DFT results

According to r2SCAN with HSE06 band edges, Al on Ge's site in Mg2GeSiN4 [Pmn21] (remark: further charges may be stable) has a photoluminescence linewidth at 300 K for recombination of a conduction-band electron with the defect in charge state 0 of 0.54 eV.
According to r2SCAN with HSE06 band edges, Ca vacancy in Ca3ZrSi2O9 [P21/c] (site 4e at 0.36 0.08 0.39) has a photoluminescence linewidth at 300 K for recombination of a conduction-band electron with the defect in charge state -1 of 0.76 eV.
At the r2SCAN with HSE06 band edges level, the point defect O_F in Mo4La3O16F [P-1] shows a photoluminescence linewidth at 300 K for recombination of a conduction-band electron with the defect in charge state 0 of 0.79 eV.
According to HSE06, the point defect Cr_Zn in wurtzite-derived ZnSiN2 has a photoluminescence linewidth at 300 K for recombination of a conduction-band electron with the defect in charge state +1 of 0.62 eV.
According to r2SCAN with HSE06 band edges, Te vacancy in MgGeTeO6 [P-31c] (remark: further charges may be stable) has a PL FWHM (300 K, hole capture, initial charge -1) of 0.71 eV.
According to r2SCAN with HSE06 band edges, the point defect Ce_Na in cubic Na2S (remark: further charges may be stable) has a PL FWHM (300 K, hole capture, initial charge +1) of 0.35 eV.
At the r2SCAN with HSE06 band edges level, the point defect F_O in MgSeO4 [Cmcm] (site 8f at 0 0.24 0.04) shows a PL FWHM (300 K, hole capture, initial charge -1) of 0.70 eV.
According to r2SCAN with HSE06 band edges, the point defect V_O in M'-type TaLuO4 (site 4g at 0.27 0.43 -0.0) (remark: further charges may be stable) has a PL FWHM (300 K, hole capture, initial charge 0) of 0.61 eV.
At the r2SCAN+rVV10 with HSE06 band edges level, the point defect V_O in C19H20O [Cmc21] shows a photoluminescence linewidth at 300 K for recombination of a conduction-band electron with the defect in charge state +1 of 0.38 eV.
According to r2SCAN+rVV10 with HSE06 band edges, the point defect Sc_Li in ScLiCs2Cl6 [R-3m] (remark: further charges may be stable) has a PL FWHM (300 K, hole capture, initial charge +1) of 0.59 eV.
At the r2SCAN+rVV10 with HSE06 band edges level, the point defect P_S in hexagonal GaS shows a photoluminescence linewidth at 300 K for recombination of a conduction-band electron with the defect in charge state 0 of 0.32 eV.
At the r2SCAN with HSE06 band edges level, the point defect Co_La in hexagonal La2O3 [P-3m1] shows a photoluminescence linewidth at 300 K for recombination of a conduction-band electron with the defect in charge state 0 of 0.67 eV.
At the r2SCAN with HSE06 band edges level, the point defect Ni_Zn in GaZn2AgO4 [I-42m] (remark: further charges may be stable) shows a PL FWHM (300 K, hole capture, initial charge 0) of 0.32 eV.
At the r2SCAN with HSE06 band edges level, the point defect Ga_Ag in GaAgSiS4 [I-4] shows a PL FWHM (300 K, hole capture, initial charge 0) of 0.45 eV.
At the r2SCAN with HSE06 band edges level, the point defect Li_Zn in BeZnGe2N4 [I-4] (remark: further charges may be stable) shows a photoluminescence linewidth at 300 K for recombination of a conduction-band electron with the defect in charge state 0 of 0.50 eV.
At the r2SCAN with HSE06 band edges level, the point defect N_O in TaSmNaKO5 [P4/nmm] (site 2c at 0.25 0.25 0.96) shows a photoluminescence linewidth at 300 K for recombination of a conduction-band electron with the defect in charge state 0 of 0.67 eV.